Simulation summary

Formula	Symmetry	Method	Calculated energy gap [eV]
HgTeO3	P-1	hybrid DFT (HSE06)	3.56
Cs5RbF6	C2/m	DFT (r2SCAN)	6.15
CmAsO4	I41/a	hybrid DFT (HSE06)	5.54
C15H17NO5S2	P21	r²SCAN+rVV10	2.32
RbK2VSe4	I-42m	hybrid DFT (HSE06)	1.96
BaLaAgS3	Cmcm	hybrid DFT (HSE06)	2.67
CoFe5(PO4)6	R3	hybrid DFT (HSE06)	2.94
RbAtBr4	C2/c	hybrid DFT (HSE06)	2.81